First-principles data

With DFT-PBEsol, we obtain for Mg$_4$Hf$_3$TiRh$_8$ (space group Pm$\bar{3}$m, cubic) (wavelength: 633, thickness: 10) a b* component in CIE L*a*b* color space of -9, a chroma √(a*² + b*²) of 9, a solar-weighted absorptance of a planar surface of 42 %, a visible light transmission (VLT) at 10 nm film thickness of 38 %, a width of the photon-energy range with indefinite permittivity of 0.00 eV and a 633 nm reflectivity contrast between light polarizations of 0 points.
With DFT-PBEsol, we obtain for Pd$_2$GaAl$_2$ (space group P$\bar{3}$m1, trigonal) (wavelength: 633, thickness: 10) a b* component in CIE L*a*b* color space of 8, a chroma √(a*² + b*²) of 9, a solar-weighted absorptance of a planar surface of 41 %, a visible light transmission (VLT) at 10 nm film thickness of 30 %, a width of the photon-energy range with indefinite permittivity of 0.00 eV and a 633 nm reflectivity contrast between light polarizations of 9 points.
Calculations on MgAg4Cd3 (space group R-3m) (wavelength: 633, thickness: 10) with DFT-PBEsol yield a b* component in CIE L*a*b* color space of -3, a chroma √(a*² + b*²) of 3, a solar-weighted absorptance of a planar surface of 18 %, a visible light transmission (VLT) at 10 nm film thickness of 24 %, a width of the photon-energy range with indefinite permittivity of 0.00 eV and a 633 nm reflectivity contrast between light polarizations of 5 points.
With DFT-PBEsol, we obtain for NaLi$_3$Au$_2$In$_2$ (space group P$\bar{4}$m2, tetragonal) (wavelength: 633, thickness: 10) a b* component in CIE L*a*b* color space of 58, a chroma √(a*² + b*²) of 58, a solar-weighted absorptance of a planar surface of 23 %, a T$_{vis}$ (10 nm film) of 66 % and a width of the photon-energy range with indefinite permittivity of 0.00 eV.
With DFT-PBEsol, we obtain for LiCaGa (space group Pnma) (wavelength: 350, thickness: 10) a b* component in CIE L*a*b* color space of 3, a chroma √(a*² + b*²) of 3, a solar-weighted absorptance of a planar surface of 31 %, a visible light transmission (VLT) at 10 nm film thickness of 37 %, a width of the photon-energy range with indefinite permittivity of 0.00 eV and a 350 nm reflectivity contrast between light polarizations of 19 points.
With DFT-r2SCAN, we obtain for Nb$_7$Mo$_2$Pd (space group R$\bar{3}$m, rhombohedral) (wavelength: 633, thickness: 10) a b* component in CIE L*a*b* color space of 4, a chroma √(a*² + b*²) of 5, a solar-weighted absorptance of a planar surface of 29 %, a visible light transmission (VLT) at 10 nm film thickness of 18 %, a width of the photon-energy range with indefinite permittivity of 0.00 eV and a 633 nm reflectivity contrast between light polarizations of 0 points.
With r²SCAN+rVV10, we obtain for NdYSbTe$_3$ (space group Pmm2, orthorhombic) (wavelength: 633, thickness: 10) a b* component in CIE L*a*b* color space of -10, a chroma √(a*² + b*²) of 11, a solar-weighted absorptance of a planar surface of 52 %, a visible light transmission (VLT) at 10 nm film thickness of 52 %, a width of the photon-energy range with indefinite permittivity of 1.29 eV and a 633 nm reflectivity contrast between light polarizations of 12 points.
With DFT-PBEsol, we obtain for half-Heusler MgPtSn (wavelength: 633, thickness: 10) a b* component in CIE L*a*b* color space of 52, a chroma √(a*² + b*²) of 52, a solar-weighted absorptance of a planar surface of 26 %, a visible light transmission (VLT) at 10 nm film thickness of 64 %, a width of the photon-energy range with indefinite permittivity of 0.00 eV and a 633 nm reflectivity contrast between light polarizations of 0 points.
Calculations on SrAl$_6$Si$_4$ (space group R$\bar{3}$c, rhombohedral) (wavelength: 350, thickness: 10) with DFT-PBEsol yield a b* component in CIE L*a*b* color space of 1, a chroma √(a*² + b*²) of 1, a solar-weighted absorptance of a planar surface of 18 %, a visible light transmission (VLT) at 10 nm film thickness of 10 %, a width of the photon-energy range with indefinite permittivity of 0.00 eV and a 350 nm reflectivity contrast between light polarizations of 1 points.
With DFT-PBEsol, we obtain for HfWB$_4$ (space group Immm, orthorhombic) (wavelength: 633, thickness: 10) a b* component in CIE L*a*b* color space of 7, a chroma √(a*² + b*²) of 7, a solar-weighted absorptance of a planar surface of 31 %, a visible light transmission (VLT) at 10 nm film thickness of 20 %, a width of the photon-energy range with indefinite permittivity of 0.00 eV and a 633 nm reflectivity contrast between light polarizations of 14 points.
Calculations on BaMgTa$_2$O$_6$ (space group R3, rhombohedral) (wavelength: 633, thickness: 200) with DFT-PBEsol yield a b* component in CIE L*a*b* color space of 34, a chroma √(a*² + b*²) of 36, a solar-weighted absorptance of a planar surface of 61 %, a visible light transmission (VLT) at 200 nm film thickness of 4 %, a width of the photon-energy range with indefinite permittivity of 0.00 eV and a 633 nm reflectivity contrast between light polarizations of 10 points.
With DFT-r2SCAN, we obtain for LuCoNi$_3$P$_2$ (space group Pmn2$_1$, orthorhombic) (wavelength: 633, thickness: 10) a b* component in CIE L*a*b* color space of 10, a chroma √(a*² + b*²) of 11, a solar-weighted absorptance of a planar surface of 43 %, a visible light transmission (VLT) at 10 nm film thickness of 32 %, a width of the photon-energy range with indefinite permittivity of 0.00 eV and a 633 nm reflectivity contrast between light polarizations of 7 points.
Calculations on SnBiPo (space group P4/nmm, tetragonal) (wavelength: 250, thickness: 10) with DFT-r2SCAN yield a b* component in CIE L*a*b* color space of -1, a chroma √(a*² + b*²) of 1, a solar-weighted absorptance of a planar surface of 15 %, a visible light transmission (VLT) at 10 nm film thickness of 19 %, a width of the photon-energy range with indefinite permittivity of 0.00 eV and a 250 nm reflectivity contrast between light polarizations of 13 points.
With DFT-PBEsol, we obtain for Li$_6$Co$_7$Al$_{16}$ (space group Fm$\bar{3}$m, cubic) (wavelength: 633, thickness: 10) a b* component in CIE L*a*b* color space of -9, a chroma √(a*² + b*²) of 10, a solar-weighted absorptance of a planar surface of 45 %, a visible light transmission (VLT) at 10 nm film thickness of 35 %, a width of the photon-energy range with indefinite permittivity of 0.00 eV and a 633 nm reflectivity contrast between light polarizations of 0 points.
With DFT-PBEsol, we obtain for Zr$_3$P$_2$Te (space group R$\bar{3}$m, rhombohedral) (wavelength: 633, thickness: 10) a b* component in CIE L*a*b* color space of 10, a chroma √(a*² + b*²) of 11, a solar-weighted absorptance of a planar surface of 44 %, a visible light transmission (VLT) at 10 nm film thickness of 33 %, a width of the photon-energy range with indefinite permittivity of 0.00 eV and a 633 nm reflectivity contrast between light polarizations of 9 points.
Calculations on KPdH$_4$ (space group P4/mmm, tetragonal) (wavelength: 633, thickness: 10) with r²SCAN+rVV10 yield a b* component in CIE L*a*b* color space of 4, a chroma √(a*² + b*²) of 10, a solar-weighted absorptance of a planar surface of 45 %, a T$_{vis}$ (10 nm film) of 68 % and a width of the photon-energy range with indefinite permittivity of 1.58 eV.
With DFT-PBEsol, we obtain for Mg$_2$B (space group Pnma, orthorhombic) (wavelength: 250, thickness: 10) a b* component in CIE L*a*b* color space of -3, a chroma √(a*² + b*²) of 3, a solar-weighted absorptance of a planar surface of 37 %, a visible light transmission (VLT) at 10 nm film thickness of 15 %, a width of the photon-energy range with indefinite permittivity of 0.80 eV and a 250 nm reflectivity contrast between light polarizations of 5 points.
Calculations on LiMgTl$_2$ (space group Fm$\bar{3}$m, cubic) (wavelength: 250, thickness: 10) with DFT-PBEsol yield a b* component in CIE L*a*b* color space of 21, a chroma √(a*² + b*²) of 22, a solar-weighted absorptance of a planar surface of 12 %, a visible light transmission (VLT) at 10 nm film thickness of 47 %, a width of the photon-energy range with indefinite permittivity of 0.00 eV and a 250 nm reflectivity contrast between light polarizations of 0 points.
With DFT-PBEsol, we obtain for BiNbS$_2$ (space group P6$_3$/mmc, hexagonal) (wavelength: 633, thickness: 10) a b* component in CIE L*a*b* color space of -2, a chroma √(a*² + b*²) of 5, a solar-weighted absorptance of a planar surface of 46 %, a visible light transmission (VLT) at 10 nm film thickness of 37 %, a width of the photon-energy range with indefinite permittivity of 0.54 eV and a 633 nm reflectivity contrast between light polarizations of 17 points.
Calculations on TlBa$_2$PbO$_6$ (space group Fm$\bar{3}$m, cubic) (wavelength: 633, thickness: 200) with DFT-PBEsol yield a b* component in CIE L*a*b* color space of -4, a chroma √(a*² + b*²) of 9, a solar-weighted absorptance of a planar surface of 67 %, a visible light transmission (VLT) at 200 nm film thickness of 7 %, a width of the photon-energy range with indefinite permittivity of 0.00 eV and a 633 nm reflectivity contrast between light polarizations of 0 points.
With DFT-PBEsol, we obtain for MgPtSi (space group F$\bar{4}$3m, cubic) (wavelength: 633, thickness: 10) a b* component in CIE L*a*b* color space of 40, a chroma √(a*² + b*²) of 40, a solar-weighted absorptance of a planar surface of 24 %, a visible light transmission (VLT) at 10 nm film thickness of 62 %, a width of the photon-energy range with indefinite permittivity of 0.00 eV and a 633 nm reflectivity contrast between light polarizations of 0 points.
Calculations on CaNiZnSi (space group Cmcm, orthorhombic) (wavelength: 633, thickness: 10) with DFT-PBEsol yield a b* component in CIE L*a*b* color space of 16, a chroma √(a*² + b*²) of 16, a solar-weighted absorptance of a planar surface of 33 %, a visible light transmission (VLT) at 10 nm film thickness of 42 %, a width of the photon-energy range with indefinite permittivity of 0.00 eV and a 633 nm reflectivity contrast between light polarizations of 23 points.
Calculations on ScZrP (space group Pnma, orthorhombic) (wavelength: 633, thickness: 10) with DFT-PBEsol yield a b* component in CIE L*a*b* color space of 4, a chroma √(a*² + b*²) of 5, a solar-weighted absorptance of a planar surface of 46 %, a visible light transmission (VLT) at 10 nm film thickness of 30 %, a width of the photon-energy range with indefinite permittivity of 0.00 eV and a 633 nm reflectivity contrast between light polarizations of 4 points.
With DFT-r2SCAN, we obtain for Y2TeSe3 (space group Imm2) (wavelength: 633, thickness: 10) a b* component in CIE L*a*b* color space of 19, a chroma √(a*² + b*²) of 19, a solar-weighted absorptance of a planar surface of 63 %, a visible light transmission (VLT) at 10 nm film thickness of 76 %, a width of the photon-energy range with indefinite permittivity of 1.89 eV and a 633 nm reflectivity contrast between light polarizations of 41 points.
Calculations on BaRh$_2$B$_2$ (space group I4/mmm, tetragonal) (wavelength: 633, thickness: 10) with DFT-PBEsol yield a b* component in CIE L*a*b* color space of 1, a chroma √(a*² + b*²) of 2, a solar-weighted absorptance of a planar surface of 57 %, a visible light transmission (VLT) at 10 nm film thickness of 36 %, a width of the photon-energy range with indefinite permittivity of 0.00 eV and a 633 nm reflectivity contrast between light polarizations of 11 points.
With DFT-PBEsol, we obtain for Ta$_2$N$_3$ (space group P$\bar{4}$m2, tetragonal) (wavelength: 633, thickness: 10) a b* component in CIE L*a*b* color space of -3, a chroma √(a*² + b*²) of 3, a solar-weighted absorptance of a planar surface of 60 %, a T$_{vis}$ (10 nm film) of 45 % and a width of the photon-energy range with indefinite permittivity of 0.64 eV.
Calculations on Tl$_3$Cu$_2$Se$_3$ (space group P4mm, tetragonal) (wavelength: 633, thickness: 10) with DFT-r2SCAN yield a b* component in CIE L*a*b* color space of 2, a chroma √(a*² + b*²) of 3, a solar-weighted absorptance of a planar surface of 62 %, a visible light transmission (VLT) at 10 nm film thickness of 30 %, a width of the photon-energy range with indefinite permittivity of 0.00 eV and a 633 nm reflectivity contrast between light polarizations of 1 points.
Calculations on NaTl2Bi (space group Fm-3m) (wavelength: 300, thickness: 10) with DFT-PBEsol yield a b* component in CIE L*a*b* color space of -5, a chroma √(a*² + b*²) of 5, a solar-weighted absorptance of a planar surface of 36 %, a visible light transmission (VLT) at 10 nm film thickness of 10 %, a width of the photon-energy range with indefinite permittivity of 0.00 eV and a 300 nm reflectivity contrast between light polarizations of 0 points.
With DFT-PBEsol, we obtain for SrCd4 (space group I4/mmm) (wavelength: 300, thickness: 10) a b* component in CIE L*a*b* color space of 9, a chroma √(a*² + b*²) of 16, a solar-weighted absorptance of a planar surface of 27 %, a visible light transmission (VLT) at 10 nm film thickness of 47 %, a width of the photon-energy range with indefinite permittivity of 0.00 eV and a 300 nm reflectivity contrast between light polarizations of 4 points.
Calculations on Sr$_2$PdSiC$_6$ (space group P$\bar{6}$m2, hexagonal) (wavelength: 633, thickness: 10) with DFT-PBEsol yield a b* component in CIE L*a*b* color space of 24, a chroma √(a*² + b*²) of 24, a solar-weighted absorptance of a planar surface of 43 %, a visible light transmission (VLT) at 10 nm film thickness of 64 %, a width of the photon-energy range with indefinite permittivity of 0.51 eV and a 633 nm reflectivity contrast between light polarizations of 42 points.
Calculations on NaSrPt (space group Pnma, orthorhombic) (wavelength: 633, thickness: 10) with DFT-PBEsol yield a b* component in CIE L*a*b* color space of 4, a chroma √(a*² + b*²) of 8, a solar-weighted absorptance of a planar surface of 52 %, a visible light transmission (VLT) at 10 nm film thickness of 35 %, a width of the photon-energy range with indefinite permittivity of 0.00 eV and a 633 nm reflectivity contrast between light polarizations of 3 points.
With r²SCAN+rVV10, we obtain for BaMgZnSn$_2$ (space group P4/nmm, tetragonal) (wavelength: 633, thickness: 10) a b* component in CIE L*a*b* color space of -4, a chroma √(a*² + b*²) of 5, a solar-weighted absorptance of a planar surface of 47 %, a visible light transmission (VLT) at 10 nm film thickness of 21 %, a width of the photon-energy range with indefinite permittivity of 0.69 eV and a 633 nm reflectivity contrast between light polarizations of 13 points.